ωB97X-V gives the reactant complex of the gas-phase protolysis Ni(acac)2 + CH3OH → Ni(CH3O)(acac) + Hacac (triplet; Hacac: acetylacetone (enol), acac: acetylacetonate) an overall charge on the first reactant's atoms by Hirshfeld (stockholder) partitioning of -0.16 e and a summed atomic spin populations Σρ_spin of the reactant 1 fragment of 1.97.
DFT (PBEsol) gives a single Au adatom on Ta(110) (unreacted with the surface) (remark: the same calculation in r2SCAN+rVV10 missed its lab check) a binding energy relative to the free atom (positive = bound) of 4.58 eV.